pristine TiN(100), reaction Mo(CO)6 → Mo(CO)5* + CO* at a full inhibitor layer of trimethoxy(phenyl)silane (bound by SiPh(OMe)3 → SiC8H11O2* + CH3O*; 1.1 per nm²), 1.78 nm² periodic slab model by optB88-vdW//r2SCAN+rVV10 (remark: not checked against measurements; from a constrained structure, not a true saddle) -> transition-state energy referenced to the reactants at infinite separation -1.23 eV, transition-state energy difference between the inhibited and uninhibited surfaces (inhibited − uninhibited, each at its best site) -0.41 eV